compound  case  theory  remark  result
a-InGaZnO4 (cooling rate 3 K/ps)  Ga atom (bonded to 5 O; 2.53 Å from the defect) at interstitial H (charge +1; as a hydroxyl; nearest metals Ga at 2.5 Å, Ga at 2.5 Å, In at 2.7 Å, In at 2.7 Å and In at 3.0 Å)  HSE06 on r2SCAN geometries  such values missed their lab check; a learned potential made the glass  ⁷¹Ga QCC (C_Q) -11.0 MHz
non-crystalline In–Ga–Zn oxide with [In]:[Ga]:[Zn] = 1:3:2  Ga atom (neighbours O at 1.83, 1.83, 1.83 and 1.89 Å; nearest metal Zn at 2.82 Å; 3.97 Å from the defect) at interstitial H (charge +1; as a hydroxyl; nearest metals Zn at 2.2 Å, Zn at 2.4 Å, Ga at 2.4 Å, Zn at 2.5 Å and Zn at 2.5 Å)  HSE06 on r2SCAN geometries  such values missed their lab check; a learned potential made the glass  ⁷¹Ga QCC (C_Q) 10.7 MHz; quadrupolar asymmetry parameter ηQ 0.37